First-principles data

Y2Se3 (space group Fddd)
functional: r²SCAN
magnetic moment per atom: 0.00 Bohr magnetons per atom

CuNbO3 (space group C2/m)
functional: r²SCAN
rigidity modulus: 25 GPa
Young's modulus: 65 GPa